When Cl on O's site next to Si on Zr's site in monoclinic ZrO2 [P21/c] (charge 0, spin 1/2, on the O site with 3 Zr at a mean 2.09 Å, about C1 symmetry, nucleus: Zr with 7 O at 2.05 to 2.31 Å, 3.3 Å from the atom with the most spin) is calculated with DD-PBE0 on HSE06 geometries (remark: not checked against measurements; this charge is never the stable one), the quadrupole interaction constant eQV_zz/h for zirconium-91 is -22.6 MHz.

We ran HSE06 on F on O's site next to F on O's site in HfZrO4 [Pc] (polar orthorhombic phase, Hf and Zr in alternate (001) planes, charge +1, spin 1/2, on the O site with 1 Hf and 2 Zr at a mean 2.11 Å and the O site with 2 Hf and 1 Zr at a mean 2.11 Å, about C1 symmetry, nucleus: Zr with 7 O at 2.03 to 2.30 Å, 3.47 Å from the atom with the most spin) (remark: not checked against measurements; this charge is never the stable one) and found that its quadrupole interaction constant eQV_zz/h for zirconium-91 is 23.4 MHz and its asymmetry parameter of the electric-field-gradient (EFG) tensor is 0.60.